Computed values

Compound  Space group  Functional  Result
francisite-type BiCu3O2(SeO3)2I  -  r²SCAN+rVV10  size of the spin moment per copper atom with spin-orbit interaction included 0.66 Bohr magnetons; total spin moment M_spin with spin–orbit coupling (SOC) 2.99 μB per formula unit
Pb2Cu2Cl7  C2/m  r²SCAN+rVV10  size of the spin moment per copper atom with spin-orbit interaction included 0.35 Bohr magnetons; total spin moment M_spin with spin–orbit coupling (SOC) 0.99 μB per formula unit
MnSc3Hf3N8  R-3m  r2SCAN  size of the spin moment per manganese atom with spin-orbit interaction included 2.65 Bohr magnetons
CrSnO2  P63/mmc  r²SCAN+U  size of the spin moment per chromium atom with spin-orbit interaction included 2.51 Bohr magnetons; total spin moment M_spin with spin–orbit coupling (SOC) 2.99 μB per formula unit
CrNi5Ir2  Pbam  r2SCAN  size of the spin moment per iridium atom with spin-orbit interaction included 0.24 Bohr magnetons; total spin moment M_spin with spin–orbit coupling (SOC) 3.36 μB per formula unit
Na2Y2NpS6  C2/m  r²SCAN+rVV10  size of the spin moment per neptunium atom with spin-orbit interaction included 2.76 Bohr magnetons
MnPo2O6  P21/c  r²SCAN+U  size of the spin moment per manganese atom with spin-orbit interaction included 2.58 Bohr magnetons; total spin moment M_spin with spin–orbit coupling (SOC) 2.98 μB per formula unit
Tl3Pu2SbSe6  C2/m  r²SCAN+rVV10  size of the spin moment per plutonium atom with spin-orbit interaction included 4.64 Bohr magnetons
FeUCl6  C2/m  r²SCAN+U+rVV10  size of the spin moment per iron atom with spin-orbit interaction included 3.61 Bohr magnetons; size of the spin moment per uranium atom with spin-orbit interaction included 1.75 Bohr magnetons; total spin moment M_spin with spin–orbit coupling (SOC) 2.11 μB per formula unit
Hf5MnCo4  P4/mmm  r2SCAN  size of the spin moment per manganese atom with spin-orbit interaction included 0.24 Bohr magnetons; total spin moment M_spin with spin–orbit coupling (SOC) 3.31 μB per formula unit
Hf2Fe2Zn  Immm  r2SCAN  size of the spin moment per iron atom with spin-orbit interaction included 1.88 Bohr magnetons
Ba2HfMoO6  I4/mmm  r²SCAN+U  size of the spin moment per molybdenum atom with spin-orbit interaction included 1.08 Bohr magnetons
Ca3Gd2Sb3O14  C2/m  r2SCAN  size of the spin moment per gadolinium atom with spin-orbit interaction included 6.77 Bohr magnetons; total spin moment M_spin with spin–orbit coupling (SOC) 12.95 μB per formula unit
Pb2CeCrO6  P21/c  r²SCAN+U  size of the spin moment per chromium atom with spin-orbit interaction included 1.72 Bohr magnetons; total spin moment M_spin with spin–orbit coupling (SOC) 2.00 μB per formula unit
Rb2NpI4Cl2  C2/m  r²SCAN+U  size of the spin moment per neptunium atom with spin-orbit interaction included 2.79 Bohr magnetons
Mn3Sn  Pm-3n  r2SCAN  size of the spin moment per manganese atom with spin-orbit interaction included 3.71 Bohr magnetons; total spin moment M_spin with spin–orbit coupling (SOC) 3.83 μB per formula unit
Li2AgHgF6  P1  r2SCAN  size of the spin moment per silver atom with spin-orbit interaction included 0.56 Bohr magnetons
PtRhSnO6  P42nm  r2SCAN  size of the spin moment per rhodium atom with spin-orbit interaction included 0.39 Bohr magnetons
Ca2FePt4Ge3  P-4m2  r2SCAN  size of the spin moment per iron atom with spin-orbit interaction included 3.16 Bohr magnetons; total spin moment M_spin with spin–orbit coupling (SOC) 2.94 μB per formula unit
Mg14CoBi  P-6m2  r2SCAN  size of the spin moment per cobalt atom with spin-orbit interaction included 1.86 Bohr magnetons
KTlTaBr6  P-31c  r²SCAN+rVV10  size of the spin moment per tantalum atom with spin-orbit interaction included 0.60 Bohr magnetons; total spin moment M_spin with spin–orbit coupling (SOC) 0.97 μB per formula unit
Cs2Hg3CdF12  R-3m  r2SCAN  size of the spin moment per mercury atom with spin-orbit interaction included 0.19 Bohr magnetons
BaRhSbF  P4/nmm  r2SCAN  size of the spin moment per rhodium atom with spin-orbit interaction included 0.34 Bohr magnetons; total spin moment M_spin with spin–orbit coupling (SOC) 0.42 μB per formula unit
CsNiUS3  Cmcm  r²SCAN+rVV10  size of the spin moment per nickel atom with spin-orbit interaction included 0.66 Bohr magnetons; size of the spin moment per uranium atom with spin-orbit interaction included 1.55 Bohr magnetons; total spin moment M_spin with spin–orbit coupling (SOC) 0.91 μB per formula unit
Na2MnSnI6  R3  r²SCAN+U+rVV10  size of the spin moment per manganese atom with spin-orbit interaction included 4.62 Bohr magnetons
Sc2Ti2CSb2  I4/mmm  r2SCAN  size of the spin moment per titanium atom with spin-orbit interaction included 0.33 Bohr magnetons
Sr2FeO3I  P4/nmm  r²SCAN+U+rVV10  size of the spin moment per iron atom with spin-orbit interaction included 3.76 Bohr magnetons
Cs2Ce2USe6  C2/m  r²SCAN+rVV10  size of the spin moment per cerium atom with spin-orbit interaction included 1.00 Bohr magnetons; size of the spin moment per uranium atom with spin-orbit interaction included 1.86 Bohr magnetons
KMnSb  P4/nmm  r²SCAN+rVV10  size of the spin moment per manganese atom with spin-orbit interaction included 4.24 Bohr magnetons
WMoMn2P4  P-6m2  r2SCAN  size of the spin moment per manganese atom with spin-orbit interaction included 2.71 Bohr magnetons
CeIr2Sn2  P4/nmm  r2SCAN  size of the spin moment per cerium atom with spin-orbit interaction included 0.96 Bohr magnetons
FrMnF3  R-3m  r²SCAN+U  size of the spin moment per manganese atom with spin-orbit interaction included 4.25 Bohr magnetons